| crystal | case | functional | remark | mean energy of the majority-spin W d level in the conduction band (above the valence band edge) [eV] | bottom of the majority-spin W d level in the conduction band (above the valence band edge) [eV] | top of the majority-spin W d level in the conduction band (above the valence band edge) [eV] | filling of the majority-spin W d level in the conduction band [%] | share on W of the majority-spin W d level in the conduction band [%] |
|---|---|---|---|---|---|---|---|---|
| Zn2SnO4 (P4122):W_Sn 12.5%, 1.5×10²¹ cm⁻³ | periodically repeated neutral dopants, lattice constants fixed at the undoped r2SCAN values, no SOC | TASK on r2SCAN geometries | not checked against measurements | 3.93 | 3.73 | 4.04 | 0.0 | 73 |